Calculated properties

cobalt(II) fluoride(001) surface (P4₂/mnm), d_slab = 8.0 Å / PBE+U / magnetization M 1.00 μB per atom
WSiC₂ (P6₃mc) / r2SCAN meta-GGA / DOS within ~0.4 eV of E_F 0.370 states/eV per atom
tetragonal tin monophosphide(100) surface, d_slab = 11.5 Å / DFT (PBEsol) / WF 4.73 eV
PtPdGeSi(010) surface (Pmc2₁), d_slab = 18.5 Å / r2SCAN meta-GGA / DOS within ~0.2 eV of E_F 0.382 states/eV per atom
In₄GaAs₅(112̄0) surface (R3m), d_slab = 8.5 Å / DFT (PBEsol) / E_vac − E_VBM 4.94 eV
indium monosulfide (P6₃/mmc), freestanding sheet, N = 2 layers / revPBE+D3(BJ) / E_vac − E_VBM 6.05 eV
GaAlN₂ (Pmn2₁) / HSE06@PBE / calculated largest gap near E_F 4.273 eV / calculated energy gap between occupied and unoccupied states 4.273 eV
ZrTiSi₂(010) surface (Pmc2₁), d_slab = 5.2 Å / DFT (PBEsol) (remark: doubtful: it includes the strain energy of another functional's geometry) / E_surf 2.50 J/m2
InAl3AsBi3 (Cm), (010) surface, 4.4 Å film / HSE06 hybrid DFT / calculated direct band gap 1.990 eV
MgZnO₂(112̄0) surface (P3m1), d_slab = 9.8 Å / DFT (PBEsol) / E_surf 1.23 J/m2
zirconium ditelluride (P3̄m1), freestanding sheet, layer count 1 / PBE+D3(BJ) / cleavage energy E_cl 0.58 J/m2
In₂PSb(112̄0) surface (P3m1), d_slab = 8.9 Å / DFT (PBE) / average distance from each atom to its closest neighbor 2.629 Å / separation of the film's two opposite outermost atomic planes 7.729 Å / minimum distance between any two atoms 2.531 Å
ZrNbCN (P4/mmm), B substituting for C, under +3.6% of biaxial strain in the (001) plane (on the ordered crystal's own axes), 1 in 8 / DFT (PBEsol) / energy of substitution -0.05 eV
CsBSe₃ (P2₁/c) / DFT (PBE) / average bond length from B to its 4 closest atoms 2.074 Å
MgSnP₂ (P3m1) / vdW-DF-cx / calculated energy gap between occupied and unoccupied states 0.000 eV
Si₄GeC₃ (P4̄3m), neutral missing C atom, 32-atom supercell / r2SCAN meta-GGA / DOS within ~0.4 eV of E_F 0.028 states/eV per atom